At the ωB97M-V/SMD//B3LYP-D4 level, the aqueous cleavage of the Al-O bond of Al(OH)2(H2O)-OSi(OH)3 (a cluster model of a silicate of Al) by acetic acid (3 further explicit waters, etchant at 1 mol/L, a path on which the metal first binds the new group) (remark: this method missed its lab check; includes the metal's uptake of water; the metal may hold too few waters; forms with a further bridge, which can be much lower, were left out) shows an electronic energy of the reactant complex relative to the separated reactants of -82.1 kJ/mol, an electronic energy of the first transition state relative to the separated reactants (Al-O forms) of -77.6 kJ/mol, an electronic energy of the first intermediate relative to the separated reactants (with the bond whole and a new group other than water on the metal) of -104.9 kJ/mol, an electronic energy of the second transition state relative to the separated reactants (H transfer) of -68.4 kJ/mol, an electronic energy of the second intermediate relative to the separated reactants (with the bond whole and a new group other than water on the metal) of -74.2 kJ/mol and an electronic energy of the third transition state relative to the separated reactants (Al-O breaks) of -55.8 kJ/mol. At the rev-vdW-DF2 with HSE06 band edges level, Si(P) in zincblende BP (space group F-43m) (with the pure elements as reservoirs) (remark: not checked against measurements) shows a formation energy with Fermi level in mid gap of 1.31 eV and a most stable charge with Fermi level in mid gap of -1 e. According to TASK on r²SCAN geometries, a 3C-SiC crystal (F-43m) with 3.0×10²¹ phosphorus atoms per cubic centimeter incorporated on 6.25% of its carbon sites (periodic array of neutral dopants, at the undoped r2SCAN lattice, no spin-orbit coupling) (remark: the same calculation in HSE06 missed its lab check) has a calculated change in the band gap (undoped host with as many electrons in jellium) of -0.087 eV, an optical effective mass (undoped host with as many electrons in jellium) of 0.382 m_e and a unscreened plasma energy (undoped host with as many electrons in jellium) of 3.30 eV. At the DFT-PBEsol level, a supported cluster of 6 titanium atoms on bare β-Mo2N(001) (lowest flat-lying form) shows a shortest Ti-Ti distance within the cluster of 2.68 Å, a shortest distance to a surface N atom of 1.91 Å, a net Bader charge on the cluster of 3.82 e, a net Hirshfeld spin moment on the cluster of 0.6 μB and an adhesion energy against the free cluster frozen in this shape (positive if bound) of 21.69 eV. At the ωB97M-V with measured sublimation enthalpies level, the reaction 1/2 Co2(CO)8(g) → Co(s) + 4 CO(g) (remark: this method missed its lab check) shows a reaction enthalpy at 298 K of 0.33 eV. According to rev-vdW-DF2, CH2C(CH2)CH2O* + O* -> CH2C(CH)CH2O* + OH* on Ru (10-15) has a C-H distance in the transition state (breaking bond) of 1.45 Å, a H-O distance in the transition state (forming bond) of 1.38 Å, a magnitude of the transition state's imaginary frequency (rigid slab) of 1657 cm-1, a net Bader charge on the adsorbate in the transition state of -1.69 e and a zero-point correction to the forward barrier of -0.22 eV. According to r²SCAN on r²SCAN+rVV10 geometries, intact adsorbed ZrCl4 on bare alpha-Al2O3 (0001) (coverage 0.73 per nm²) has a shift of the vacuum level by the adsorbate (relative to the adsorbate-free surface) of 0.50 eV. According to optB86b-vdW on r²SCAN geometries, vacancy-mediated migration of W in MoN (space group Pnma) (on Mo's site, paired with a vacancy of Mo, axes b < c < a, rich limits set by the pure elements or spontaneous vacancies, ignoring other compounds) (remark: the same calculation in r2SCAN missed its lab check; the perfect host can distort, which makes this less sure; diffusion in real samples may be far faster) has an activation energy of diffusion with equilibrium vacancies (Mo-rich) of 3.90 eV and an activation energy of diffusion with equilibrium vacancies (N-rich) of 2.82 eV. At the r²SCAN with semicore states level, a Zn atom (bonded to 4 O at 1.96 to 2.03 Å) in amorphous indium zinc oxide with an atomic In:Zn ratio of 1:3 (defect-free, quenched sample 1) (remark: such values missed their lab check; a learned potential made the glass) shows a quadrupole coupling C_Q of ⁶⁷Zn of 38.4 MHz. At the scalar-relativistic MP2 level, a single gas-phase pair of neutral Zn and Hg atoms (lowest electronic state found, relative to the separate atoms) (remark: not checked against measurements) shows an interaction energy (2.4 Å apart) of 0.438 eV, an interaction energy (2.6 Å apart) of 0.145 eV and an interaction energy (2.8 Å apart) of 0.015 eV. According to DFT (r2SCAN), a near-interface N dangling bond with two N-Si back bonds in a nitrided-SiO2/Si(001) stack (1.9 Å into the amorphous SiO2 from interface 2, total charge -1, reaction: N-H → bare N + H in a nearby bond) (remark: one path at one site in one model; not checked against measurements) has an energy of the transition state relative to the neutral passivated site alone and an electron at the conduction edge of Si of 3.42 eV. At the rev-vdW-DF2 level, the reaction Si3H8* → SiH3SiH2* + SiH3* on Si-terminated Mo3Si(110) (remark: this method missed its lab check; an earlier saddle may be higher; it probably has a faster way to split) shows an activation barrier from the adsorbed reactant of 0.46 eV and an energy of the transition state relative to the gas-phase reactant of -1.70 eV.